Simulation summary

## wurtzite AlN [P63mc], Pt on Al's site, charge -3, Pt relaxed off the site
r2SCAN results
Pt···N contact distance for the 3rd to 4th closest of the N atoms adjacent to Pt or to its site before relaxation: 2.50 Å
Pt–N stretching force constant for the 3rd to 4th nearest N among the neighbors of Pt and of its initial site: 1.6 eV/Å²